First-principles data

Within r2SCAN, the hydrogen–tantalum complex (H_i–Ta_Hf) in hafnium zirconate (Pc) (polar orthorhombic phase, Hf and Zr in alternate (001) planes, charge 0, atom: O with 1 Ta at 2.06 Å, 1 Hf at 2.08 Å and 1 Zr at 2.14 Å, 2.1 Å from the defect) is found to have a ground-state Bader charge of O of -1.28 e and a shift in the QTAIM atomic charge of O from its value in the defect-free crystal of 0.04 e. an unsaturated bond on a Si atom bonded to three other Si atoms, close to the interface of HfO2 on Si(001) (0.7 Å into the Si from interface 2, the lower (001) face of Si against HfO2, total charge 0, reaction: Si• + H2S → Si-SH + H) was studied in HSE06 (remark: one path at one site in one model; a route with other bond changes is lower; the released atom ends up bonded, not free; not checked against measurements), where its reverse reaction barrier equals 0.91 eV. Within r²SCAN+rVV10, a loss peak (mostly the O-H stretch of weakly hydrogen-bonded OH bonded to Si) in the infrared difference spectrum (after less before, reacting groups only, field normal to the surface, 20 cm-1 line width) of the step O-MoCl4* + H2S → O-MoCl3(SH)* + HCl (earlier: MoCl5 binds at O-H and loses Cl as HCl) on Q³ α-cristobalite SiO2(101) surface (4.9 SiOH nm⁻²) (cell covering 1.6 square nanometres) (remark: not checked against measurements; the product may have lower forms) is found to have a per-cell reduction in infrared intensity IIR, from peak height as a single-line equivalent of 12 km/mol. Within rev-vdW-DF2//r²SCAN+rVV10, (CH3)3SiN(CH3)2 adsorbed on clean InAs(110) (adsorbed as the whole molecule, 0.64 per square nanometre) (remark: the same calculation in r2SCAN+rVV10 missed its lab check) is found to have an E_slab+ads − E_slab − E_ads,free of -0.87 eV. near-interfacial V_O in an amorphous Al2O3/SiO2 bilayer, both layers amorphous (2.6 Å deep in a-Al2O3, measured from interface 1) was studied in HISS (remark: one site in one model; the glass itself may hold the carrier; the same calculation in HSE06 missed its lab check), where its Et − Ev (0/-2), a-Al2O3 equals 6.33 eV. The reaction Si-C + HBr → Si-Br + H-C of one molecule with one Si-C bond in hydrogen-free silicon oxycarbide glass with 9 atomic percent carbon (simulated as Si42C10O64) (at a 1.89 Å scissile bond chosen as representative, where the attacked silicon has 3 O and 1 C ligands and the leaving carbon binds 4 Si, its other bonds at 107°, 114° and 117° to this one) was studied in r²SCAN+rVV10 (remark: the glass is a bond-switching model), where its computed supercell bandgap at the Γ point prior to insertion of the molecule equals 5.45 eV. The lutetium–fluorine complex (Lu_Hf–F_O) in monoclinic hafnium(IV) oxide (charge 0, on the O site with 3 Hf at 2.04 to 2.14 Å, atom: F with 2 Hf at 2.11 to 2.25 Å, 1 Lu at 2.22 Å and 3 O at 2.50 to 2.74 Å, part of the defect) was studied in PBEsol ΔSCF on r²SCAN geometries (remark: such values missed their lab check, which had only other elements), where its F 1s core-level shift with respect to F_O in the +1 charge state equals -0.31 eV. Within r²SCAN+rVV10, the removal of one surface atom as GeI2(g) on initially bare Ge(100), with buckled dimers (p(2×2)), after adsorbing 1.6 I per nm² (1.28 nm² cell) (remark: not checked against measurements; an upper bound) is found to have a lowest removal energy found among the sites, with any ligands supplied by the surface of 4.22 eV. The band of the wag of NH2 bonded to Hf and Si (the highest in wavenumber of 3 such; one mode per cell) at the reacting site after the step N-HfCl3* + N2H4 → N-HfCl2(NHNH2)* + HCl (earlier: HfCl4 binds at N-H and loses Cl as HCl) on (0001) face of beta-Si3N4 carrying 6.0 NH2 sites and 6.0 NH sites per nm² (cell covering 1.5 square nanometres) was studied in rev-vdW-DF2 (remark: such values missed their lab check in r2SCAN+rVV10; the product may have lower forms), where its wave number (harmonic) equals 903 cm⁻¹. wurtzite CdS (P63mc) with I on 2.78% of the S sites (5.5×10²⁰ cm⁻³) (periodic array of neutral dopants, at the undoped r2SCAN+rVV10 lattice, no spin-orbit coupling) was studied in HSE06 on r²SCAN geometries (remark: this method missed its lab check), where its Fermi level relative to the valence band maximum equals 3.126 eV, its absorption-edge blueshift equals 1.063 eV, its electron effective mass from the plasma frequency equals 0.355 m_e and its unscreened Drude plasma energy equals 1.47 eV. Within PBEsol at r²SCAN's lattice, the hydrogen–vacancy complex (H_i–V_Sb) in gallium(III) antimonide-I (trigonal C_3v center, charge q = +2) is found to have a bond length r(H–Ga) at the defect centre (64-site cell, one-point Brillouin-zone sampling) of 1.597 Å. one H2 molecule on free-standing pristine monolayer 1H-WSe2 (in its physisorption well) was studied in r²SCAN+rVV10, where its center-of-mass distance from the midplane of the sheet equals 5.04 Å, its acute angle between the molecule's axis and the sheet's normal equals 51 °, its charge carried by the molecule according to Bader partitioning equals 0.00 e, its shortest H(molecule)–Se(sheet) distance equals 3.47 Å, its H–H bond length of the molecule equals 0.744 Å and its displacement of the most displaced sheet atom equals 0.00 Å. diplatinum silicide (I4/mmm) was studied in r2SCAN (remark: not checked against measurements), where its bulk ballistic conductance per unit area along [1-1-1] at 300 K equals 0.804 ×10¹⁵ S/m². the cleavage of the Si–N bond by HF in water for the Si(OH)3-N(CH3)SiH3 cluster model of SiCN (with 3 extra explicit water molecules and 1 M etchant, via an associative route) was studied in r²SCAN-D4/SMD//B3LYP-D4 (remark: this method missed its lab check; ωB97M-V's Si-N barriers are far below those from measured etch rates), where its effective activation Gibbs energy at 25 °C (maximum rise above the lowest preceding minimum, reactants included) equals 31.3 kJ/mol and its per-bond log10 TST rate (rate in s⁻¹) for 1 M etchant at T = 25 °C equals 7.3. Within r²SCAN ΔSCF on r²SCAN+rVV10 geometries, a C atom (in C14H17Ru; bonded to H and 2 C, and to 3 Ta of the surface) of reacted Ru(EtCp)2 (split into C14H17Ru (on Ta) and H (on Ta)) on clean Ta(110) (coverage = 0.81/nm2) (remark: its lab check passed, but had no case like this; other products may be lower) is found to have a C 1s core-level binding energy (CLBE, Fermi-level reference, aligned to one measured peak) of 284.51 eV. A C atom (in C6MoO5; bonded to O and Mo; C-O 1.15 Å, C-Mo 2.05 Å; one of 4 alike) of reacted Mo(CO)6 (split into C6MoO5 (on Si and Ti) and O (on Si and Ti)) on clean C54-TiSi2(001) (coverage = 0.64/nm2) was studied in RPBE ΔSCF on r²SCAN+rVV10 geometries (remark: not checked against measurements; the thin slab distorts; the surface is metastable, as it has a lower form; other products may be lower), where its C 1s core-level shift (work function of the adsorbate-free surface added) with respect to C bound to O and Mo in gaseous molybdenum hexacarbonyl equals -3.49 eV.